DFT results

According to HSE06 with spin–orbit coupling, arsenic incorporated on the silicon site surrounded by 3 Ti, 2 Ge and 1 Si (plane 1, site 1) in sample 3 of Si0.5Ge0.5 contacted with amorphous Ti0.62(Si,Ge)0.38 has an impurity segregation energy from the bulk of -1.43 eV and a ΦBn shift of -0.118 eV.
According to HSE06 with spin–orbit coupling, substitutional In on Si site 2 of plane 2, with 4 Si nearest neighbors, in sample 4 of an amorphous Ti0.33Si0.67 contact to Si has an impurity segregation energy from the bulk of -0.86 eV and a ΦBn shift of 0.292 eV.
According to HSE06 (VASP, unrelaxed), Ga for Si in plane 1 (site 3, with 4 Ti and 2 Si as neighbours) at a contact of amorphous Ti0.50Si0.50 on Si, sample 6 has an impurity segregation energy from the bulk of -1.08 eV and a ΦBn shift of 0.150 eV.
According to HSE06 with spin–orbit coupling, substitutional Sb on Si site 1 of plane 2, with 4 Si nearest neighbors, in sample 14 of an amorphous Ti0.50Si0.50 contact to Si has an impurity segregation energy from the bulk of -0.61 eV and a ΦBn shift of -0.022 eV.
At the HSE06 with spin–orbit coupling level, phosphorus replacing silicon at site 2 (surrounded by 1 Ti and 4 Si) in atomic plane 2 of sample 26 of an amorphous Ti0.50Si0.50 contact on silicon shows an impurity segregation energy from the bulk of -0.55 eV and a ΦBn shift of -0.110 eV.
At the r2SCAN (VASP, relaxed, k points: 4, spin orbit: False) level, substitutional P on Si site 1 of plane 5, with 4 Si nearest neighbors, in sample 2 of an amorphous Hf0.50Si0.50 contact to Si shows an impurity segregation energy from the bulk of -0.3 eV, a ΦBn shift of -0.558 eV and a V_doped − V_undoped of 0.942 Å³.
At the HSE06 (VASP, unrelaxed) level, a substitutional aluminum impurity at the Si0.5Ge0.5/amorphous Ti0.50(Si,Ge)0.50 junction (sample 9, atomic plane 1, germanium site 4, adjacent to 3 titanium, 2 germanium and 1 silicon atoms) shows an impurity segregation energy from the bulk of -0.65 eV and a ΦBn shift of 0.253 eV.
According to HSE06 with spin–orbit coupling, the As-doped a-Ti0.50Si0.50/Si contact (wide sample 9, dopant on Si site 1 in the film, next to 2 Ti + 2 Si) has an impurity segregation energy from the bulk of -1.04 eV and a ΦBn shift of -0.049 eV.
At the HSE06 with spin–orbit coupling level, boron replacing silicon at site 2 (surrounded by 2 Ti and 3 Si) in atomic plane 1 of sample 16 of an amorphous Ti0.50Si0.50 contact on silicon shows an impurity segregation energy from the bulk of -0.5 eV and a ΦBn shift of -0.183 eV.
According to HSE06 with spin–orbit coupling, Ga_Si at the a-Ti0.50(Si,Ge)0.50/Si0.5Ge0.5 contact (sample 3, plane 2, site 2, neighbours: 2 Ge, 2 Si) has an impurity segregation energy from the bulk of -0.68 eV and a ΦBn shift of 0.170 eV.
According to HSE06 with spin–orbit coupling, the boron impurity in an open-volume site of an amorphous Ti0.50(Si,Ge)0.50 contact film on Si0.5Ge0.5 (site 1, empty coordination shell, wide-cell sample 8) has an impurity segregation energy from the bulk of -0.15 eV and a ΦBn shift of -0.101 eV.
According to HSE06 with spin–orbit coupling, the selenium impurity in a cavity of the amorphous Ti0.50(Si,Ge)0.50 overlayer at its contact with the Si0.5Ge0.5 substrate (site 3, neighbouring 3 Ti, 2 Ge and 2 Si, sample 17) has an impurity segregation energy from the bulk of -2.51 eV and a ΦBn shift of -0.069 eV.
At the HSE06 with spin–orbit coupling level, phosphorus incorporated on the silicon site surrounded by 1 Ti, 2 Ge and 2 Si (plane 2, site 3) in sample 2 of Si0.5Ge0.5 contacted with amorphous Ti0.62(Si,Ge)0.38 shows an impurity segregation energy from the bulk of -0.75 eV and a ΦBn shift of -0.199 eV.
According to HSE06 with spin–orbit coupling, In_Si at the a-Ti0.33(Si,Ge)0.67/Si0.5Ge0.5 contact (sample 4, plane 2, site 1, neighbours: 1 Ge, 3 Si) has an impurity segregation energy from the bulk of -1.26 eV and a ΦBn shift of 0.230 eV.
According to r2SCAN (VASP, relaxed), the Sn-doped a-Ti0.50Si0.50/Si contact (wide sample 4, dopant on Si site 22 in the film, next to 8 Ti + 2 Si) has an impurity segregation energy from the bulk of 0.53 eV, a ΦBn shift of -0.009 eV and a V_doped − V_undoped of 6.22 Å³.
At the r2SCAN (our DFT code, on VASP's structure) level, sulfur replacing silicon at site 3 (surrounded by 3 Ti and 3 Si) in atomic plane 2 of sample 11 of an amorphous Ti0.50Si0.50 contact on silicon shows an impurity segregation energy from the bulk of -2.29 eV and a ΦBn shift of -0.02 eV.
According to r2SCAN (our DFT code, on VASP's structure), S at void site 1 (neighbors: 1 Ti, 3 Ge, 3 Si) in the film of an a-Ti0.50(Si,Ge)0.50/Si0.5Ge0.5 contact (wide sample 3) has an impurity segregation energy from the bulk of -2.22 eV and a ΦBn shift of -0.036 eV.
At the r2SCAN (our DFT code, on VASP's structure, k points: 4, spin orbit: False) level, substitutional Sb on Si site 1 of plane 2, with 4 Si nearest neighbors, in sample 3 of an amorphous Ni0.50Si0.50 contact to Si shows an impurity segregation energy from the bulk of -0.75 eV and a ΦBn shift of -0.543 eV.